First-principles data

[rev-vdW-DF2] Nb2CuAl3 (P63/mmc), Pd substituting for Cu, 25% Pd: DOS within ~0.4 eV of EF = 0.388 states/eV per atom
[DFT-PBEsol] rhombohedral LaPdAuIn (R3m): DOS within ~0.4 eV of EF = 0.559 states/eV per atom
[SG4] 1T-niobium(IV) selenide (P-3m1): DOS within ~0.4 eV of EF = 0.538 states/eV per atom
[DFT-PBEsol] orthorhombic Sr2MgAu4Ge3 (C222), In(Ge) (4-fold site), 1/9 substitution: DOS within ~0.4 eV of EF = 0.439 states/eV per atom
[DFT (r2SCAN)] A15 Nb3Rh, W(Nb), dopant: W, 4.17%: DOS within ~0.4 eV of EF = 0.848 states/eV per atom
[r2SCAN+SOC] orthorhombic Pt7Cu5 (Pmm2), V(Cu) (q = 0) (next to 6 Cu and 6 Pt), 36-atom host supercell: DOS within ~0.4 eV of EF = 0.722 states/eV per atom
[DFT (r2SCAN)] BaMgZn2 (R-3m), Ag substituting for Mg, 25% Ag: DOS within ~0.4 eV of EF = 0.636 states/eV per atom
[hybrid DFT (HSE06)] Co2FeAl (Fm-3m), Ru substituting for Co, 12.5% Ru (remark: doubtful: the cells may be in different spin or electronic states, so their differences needn't come from the stated change): DOS within ~0.4 eV of EF = 0.361 states/eV per atom, spin polarization ratio near the Fermi energy = -37.18 %, total magnetization of the cell = 21.92 Bohr magnetons, largest local spin magnetic moment μ_spin = 3.296 Bohr magnetons
[LAK] theta-Al2Cu (I4/mcm): DOS within ~0.4 eV of EF = 0.317 states/eV per atom
[SCAN+rVV10] trigonal GdAl2Si2 (P-3m1), Y(Gd), 1/6 substitution: DOS within ~0.4 eV of EF = 0.297 states/eV per atom, spin polarization ratio near the Fermi energy = 6.11 %, total magnetization of the cell = 36.68 Bohr magnetons, largest local spin magnetic moment μ_spin = 6.969 Bohr magnetons
[hybrid DFT (HSE06)] tetragonal Hf4RhAu (P4/mmm), Y(Hf) (13-fold site), 1/16 substitution: DOS within ~0.4 eV of EF = 0.465 states/eV per atom
[r2SCAN+SOC] tetragonal AgSn4Sb5 (I4/mmm): DOS within ~0.4 eV of EF = 0.468 states/eV per atom
[DFT (LDA)] Pd3In (Fmmm): DOS within ~0.4 eV of EF = 0.601 states/eV per atom
[hybrid DFT (HSE06)] tetragonal Zr2GaSb3 (P-4m2), Ta(Zr), 1/8 substitution: DOS within ~0.4 eV of EF = 0.287 states/eV per atom
[DFT (r2SCAN)] tetragonal CaPtN (P4_2/mmc), V(Ca) (q = 0), 24-atom host supercell (remark: doubtful): DOS within ~0.4 eV of EF = 0.307 states/eV per atom
[DFT-PBEsol] hexagonal VNiGa (P6_3/mmc), Ga(Ni) (q = 0), 36-atom host supercell: DOS within ~0.4 eV of EF = 1.058 states/eV per atom
[DFT (LDA)] In4SSe2Te3 (Cm), Br substituting for Te (site 1 of 3), 1 in 9: DOS within ~0.4 eV of EF = 0.219 states/eV per atom
[rSCAN] Nb2SC MAX phase (P63/mmc), neutral He interstitial, 32-atom cell: DOS within ~0.4 eV of EF = 0.414 states/eV per atom
[hybrid DFT (HSE06)] hexagonal Hf4C2SbTe (P-6m2), N(C), 1/8 substitution: DOS within ~0.4 eV of EF = 0.251 states/eV per atom
[DFT-PBEsol] rhombohedral MgVF6 (R-3): DOS within ~0.4 eV of EF = 0.510 states/eV per atom, spin polarization ratio near the Fermi energy = 99.78 %, largest local spin magnetic moment μ_spin = 0.834 Bohr magnetons
[r2SCAN+D3(BJ)-ATM] orthorhombic Y3Zn2Al3 (Cmcm), V(Y) (q = 0) (next to 5 Al, 6 Y and 4 Zn), 48-atom host supercell: DOS within ~0.4 eV of EF = 0.571 states/eV per atom
[DFT (r2SCAN)] orthorhombic Hf4AuZn3 (Pmm2): DOS within ~0.4 eV of EF = 0.784 states/eV per atom
[DFT-PBEsol] tetragonal HfNi2Si2 (I4/mmm), W(Hf), 1/9 substitution: DOS within ~0.4 eV of EF = 0.533 states/eV per atom
[r2SCAN+SOC] TiCu2Al (Fm-3m), Nb substituting for Ti, 1 in 8: DOS within ~0.4 eV of EF = 0.442 states/eV per atom